Computed values

Calculations on rhombohedral zinc chromium fluoride (ZnCrF$_6$) [R-3, #148] with vdW-DF-cx (remark: doubtful: it includes the strain energy of another functional's geometry) yield an E$_f$ of -2.52 eV per atom.
With WC, we obtain for lithium lutetium yttrium selenide (Li2LuYSe4) [P2/m] (remark: doubtful) an electron effective mass of 0.42 m0.
Calculations on cubic Ti-Mo-Zn compound Ti$_2$MoZn [Fm-3m, #225] with r2SCAN yield an EPC constant λ of 0.799 and an electronic MFP λ$_e$ (T = 300 K) of 2.881 nm.
Calculations on Mo2MnVPt4 [Cmmm] (on the lattice of Ta2MnVPt4) with MS-B86bl (remark: doubtful) yield a net magnetization of 0.32 μ_B/atom.